Simulation summary

r²SCAN run on ZnGaAlO4 (Imma), neutral Zn-on-Al antisite, 28-atom cell finished: net magnetic moment of the simulation cell (spin only) = 1 Bohr magnetons, maximum spin magnetic moment on a single atom = 0.130 Bohr magnetons
rev-vdW-DF2 run on Si6GeSn5 (P3m1), Mg substituting for Sn (site 5 of 5), 1 in 15 (remark: doubtful) finished: net magnetic moment of the simulation cell (spin only) = 0.446 Bohr magnetons, maximum spin magnetic moment on a single atom = 0.031 Bohr magnetons
PBE run on GeSi5N8 (I-4), neutral N vacancy (next to 1 Ge and 2 Si), 28-atom cell finished: net magnetic moment of the simulation cell (spin only) = 1 Bohr magnetons, maximum spin magnetic moment on a single atom = 0.074 Bohr magnetons
PBE+D3 run on Sb2Se2Te, As_Te in a sheet, dopant: As, 14.3% (remark: doubtful: the moment doesn't fit the electron count, so bands are partly filled on this k-mesh) finished: net magnetic moment of the simulation cell (spin only) = 0.855 Bohr magnetons, maximum spin magnetic moment on a single atom = 0.087 Bohr magnetons
r2SCAN+rVV10 run on trigonal ordered MoS0.25Se1.75 (P3m1, trigonal), V_Mo^× (site 2 of 4), 36-atom simulation cell (remark: doubtful: the moment doesn't fit the electron count, so bands are partly filled on this k-mesh) finished: net magnetic moment of the simulation cell (spin only) = 0.625 Bohr magnetons, maximum spin magnetic moment on a single atom = 0.078 Bohr magnetons
PBEsol run on trigonal tin dioxide (SnO2) (P3_121, trigonal), Ga_Sn, dopant: Ga, 11.1% finished: net magnetic moment of the simulation cell (spin only) = 1 Bohr magnetons, maximum spin magnetic moment on a single atom = 0.192 Bohr magnetons
WC run on alpha-germanium nitride, V_Ge^× (site 2 of 2), 28-atom simulation cell finished: net magnetic moment of the simulation cell (spin only) = 3.996 Bohr magnetons, maximum spin magnetic moment on a single atom = 0.332 Bohr magnetons
PBE run on GaAl3N2P2 (Pm), neutral P vacancy (next to 4 Al), 32-atom cell (remark: doubtful) finished: net magnetic moment of the simulation cell (spin only) = 0.332 Bohr magnetons, maximum spin magnetic moment on a single atom = 0.020 Bohr magnetons
PBE run on rhombohedral ordered In1.5Al0.5O3 (R3, rhombohedral), Hg_In (site 3 of 3), sublattice concentration 1/12 finished: net magnetic moment of the simulation cell (spin only) = 1 Bohr magnetons, maximum spin magnetic moment on a single atom = 0.117 Bohr magnetons
PBE run on GeSiO4 (C2), N substituting for O (site 2 of 5), 1 in 24 finished: net magnetic moment of the simulation cell (spin only) = 1.001 Bohr magnetons, maximum spin magnetic moment on a single atom = 0.589 Bohr magnetons
r²SCAN run on BeBr2 (Ibam), neutral Br vacancy, 30-atom cell finished: net magnetic moment of the simulation cell (spin only) = 1 Bohr magnetons, maximum spin magnetic moment on a single atom = 0.167 Bohr magnetons
HSE06 run on B20 osmium monosilicide, Si_Os^×, 32-atom simulation cell (remark: doubtful) finished: net magnetic moment of the simulation cell (spin only) = 0.488 Bohr magnetons, maximum spin magnetic moment on a single atom = 0.154 Bohr magnetons
TPSS run on tetragonal magnesium chromite (MgCr2O4) (I4_1/amd, tetragonal), Sb_Mg, sublattice concentration 1/4 (remark: doubtful) finished: net magnetic moment of the simulation cell (spin only) = 0.101 Bohr magnetons, maximum spin magnetic moment on a single atom = 2.836 Bohr magnetons
PBEsol run on tetragonal tungsten trioxide (WO3) (P-42_1m, tetragonal), N_O (next to 1 W), dopant: N, 4.17% finished: net magnetic moment of the simulation cell (spin only) = 1 Bohr magnetons, maximum spin magnetic moment on a single atom = 0.439 Bohr magnetons
r²SCAN run on MgAgAs-type GePtTi, Ir_Pt, sublattice concentration 1/8 (remark: doubtful: the moment doesn't fit the electron count, so bands are partly filled on this k-mesh) finished: net magnetic moment of the simulation cell (spin only) = 0.778 Bohr magnetons, maximum spin magnetic moment on a single atom = 0.099 Bohr magnetons
PBE run on magnesium oxide (MgO), Bi_Mg, dopant: Bi, 12.5% (remark: doubtful) finished: net magnetic moment of the simulation cell (spin only) = 0.376 Bohr magnetons, maximum spin magnetic moment on a single atom = 0.039 Bohr magnetons
r²SCAN run on CsGaS2-mC16, V_Cs^×, 32-atom simulation cell (remark: doubtful) finished: net magnetic moment of the simulation cell (spin only) = 0.979 Bohr magnetons
r2SCAN+rVV10 run on Sr2NiTeO6 (I4/m), La substituting for Sr, 1 in 10 (remark: not the ground state) finished: net magnetic moment of the simulation cell (spin only) = 9.074 Bohr magnetons, maximum spin magnetic moment on a single atom = 1.576 Bohr magnetons
PBEsol run on Ta2O5 (Cmmm), Cl substituting for O (site 1 of 3), 5% Cl (remark: doubtful) finished: net magnetic moment of the simulation cell (spin only) = 0.202 Bohr magnetons, maximum spin magnetic moment on a single atom = 0.052 Bohr magnetons
r²SCAN run on ordered In0.25Ga0.75Se, Hg_In in a sheet, sublattice concentration 1/4 finished: net magnetic moment of the simulation cell (spin only) = 1 Bohr magnetons, maximum spin magnetic moment on a single atom = 0.076 Bohr magnetons
PBE run on beta-Y2Si2O7 (C2/m), neutral Si vacancy, 33-atom cell finished: net magnetic moment of the simulation cell (spin only) = 4 Bohr magnetons, maximum spin magnetic moment on a single atom = 0.906 Bohr magnetons
PBEsol+D3(BJ) run on orthorhombic BiMg2O12Sb3 (Cmm2, orthorhombic), V_Mg^× (site 1 of 2), 36-atom simulation cell (remark: doubtful: the moment doesn't fit the electron count, so bands are partly filled on this k-mesh) finished: net magnetic moment of the simulation cell (spin only) = 0.986 Bohr magnetons, maximum spin magnetic moment on a single atom = 0.377 Bohr magnetons
PBE+D3(BJ) run on alpha-cadmium sulfate, V_Cd^×, 24-atom simulation cell finished: net magnetic moment of the simulation cell (spin only) = 1.999 Bohr magnetons, maximum spin magnetic moment on a single atom = 0.295 Bohr magnetons
PBE run on MoS6W2, V_W^× (site 1 of 2) in a sheet, 27-atom simulation cell (remark: doubtful: the moment doesn't fit the electron count, so bands are partly filled on this k-mesh) finished: net magnetic moment of the simulation cell (spin only) = 1.778 Bohr magnetons, maximum spin magnetic moment on a single atom = 0.199 Bohr magnetons
PBE0 run on trigonal Al2GaN3 (P3m1, trigonal), C_N (site 2 of 6), dopant: C, 4.17% (remark: doubtful) finished: net magnetic moment of the simulation cell (spin only) = 1 Bohr magnetons, maximum spin magnetic moment on a single atom = 0.419 Bohr magnetons
r²SCAN run on 3C-silicon carbide, In_Si, sublattice concentration 1/16 (remark: doubtful) finished: net magnetic moment of the simulation cell (spin only) = 0.343 Bohr magnetons, maximum spin magnetic moment on a single atom = 0.028 Bohr magnetons
PBEsol run on orthorhombic ordered Ge0.25Si0.75O2 (Cmmm, orthorhombic), Ag_Si (site 1 of 2), sublattice concentration 1/12 finished: net magnetic moment of the simulation cell (spin only) = 0.999 Bohr magnetons, maximum spin magnetic moment on a single atom = 0.382 Bohr magnetons
PBEsol run on triclinic C2Ge7Mg7N12 (P-1, triclinic), middle dopant pair (remark: doubtful) finished: net magnetic moment of the simulation cell (spin only) = 0.104 Bohr magnetons, maximum spin magnetic moment on a single atom = 0.020 Bohr magnetons
vdW-DF-cx run on tetragonal ordered Hf0.25Zr0.75O2 (P-4m2, tetragonal), Nb_Zr (site 2 of 2), sublattice concentration 1/12 finished: net magnetic moment of the simulation cell (spin only) = 1 Bohr magnetons, maximum spin magnetic moment on a single atom = 0.735 Bohr magnetons
LDA run on CuAu-ordered In0.5Ga0.5Sb (P-4m2, tetragonal), V_In^×, 32-atom simulation cell (remark: doubtful) finished: net magnetic moment of the simulation cell (spin only) = 0.000 Bohr magnetons, maximum spin magnetic moment on a single atom = 0.000 Bohr magnetons
LDA run on rhombohedral AlGa2InO6 (R3, rhombohedral), V_Al^×, 40-atom simulation cell finished: net magnetic moment of the simulation cell (spin only) = 3 Bohr magnetons, maximum spin magnetic moment on a single atom = 0.308 Bohr magnetons
r2SCAN+rVV10 run on α-AgGaO2 (R-3m), N substituting for O, 1 in 14 (remark: doubtful: the moment doesn't fit the electron count, so bands are partly filled on this k-mesh) finished: net magnetic moment of the simulation cell (spin only) = 0.780 Bohr magnetons, maximum spin magnetic moment on a single atom = 0.128 Bohr magnetons